{"compound": "WC-type niobium nitride", "system": "neutral V_Nb center, in the nitrogen-rich limit, using a cell of 36 atoms", "method": "MACE-MPA-0 (machine-learned potential)", "energy of formation [eV]": 0.30}
{"compound": "ordered GaAs0.6Sb0.4", "space_group": "Cm", "system": "neutral Sb_As center (site 1 of 3), pure-element reservoirs, 30-atom supercell", "method": "GGA-PBEsol", "energy of formation [eV]": 0.42}
{"compound": "ordered GaAs0.75P0.25", "space_group": "P-43m", "system": "neutral V_As center, pure-element reservoirs, 32-atom supercell", "method": "PBE+D3", "remark": "doubtful: it includes the strain energy of another functional's geometry", "energy of formation [eV]": 3.02}
{"compound": "Y2MgTe4", "space_group": "P-6m2", "system": "neutral Y_Mg center, pure-element reservoirs, 28-atom supercell", "method": "GGA-PBE", "energy of formation [eV]": -0.60}
{"compound": "YScAlN3", "space_group": "P3m1", "system": "neutral Al vacancy, 24-atom cell, from the pure elements", "method": "GGA-PBE", "energy of formation [eV]": 7.39}
{"compound": "Rh2BaAsP", "space_group": "I4mm", "system": "neutral V_Ba center, pure-element reservoirs, 25-atom supercell", "method": "GGA-PBEsol", "energy of formation [eV]": 2.52}
{"compound": "ordered HfPtS3.5Se0.5", "space_group": "P1", "system": "neutral V_S center (site 3 of 7), pure-element reservoirs, 24-atom supercell", "method": "optB88-vdW", "remark": "doubtful: it includes the strain energy of another functional's geometry", "energy of formation [eV]": 2.17}
{"compound": "MgS", "space_group": "P3m1", "system": "neutral S-on-Mg antisite (site 7 of 8), 64-atom cell, Mg-rich", "method": "GGA-PBEsol", "remark": "doubtful: it includes the strain energy of another functional's geometry", "energy of formation [eV]": 7.49}
{"compound": "AlY2Sc2N5", "space_group": "R3m", "system": "neutral V_Sc center (site 1 of 2), pure-element reservoirs, 30-atom supercell", "method": "MACE-MPA-0+D3(BJ) (machine-learned potential)", "energy of formation [eV]": 9.28}
{"compound": "fluorite-type cobalt disilicide", "space_group": "Fm-3m", "system": "neutral B_i center, pure-element reservoirs, 48-atom supercell", "method": "r²SCAN", "energy of formation [eV]": 1.54}
{"compound": "ThCu2Si2", "space_group": "I4/mmm", "system": "neutral Cu interstitial, 25-atom cell, from the pure elements", "method": "MACE-MPA-0 (machine-learned potential)", "energy of formation [eV]": 3.36}
{"compound": "CuGaI4", "space_group": "I-4", "system": "neutral Cu vacancy, 30-atom cell, from the pure elements", "method": "GGA-PBEsol", "energy of formation [eV]": 0.67}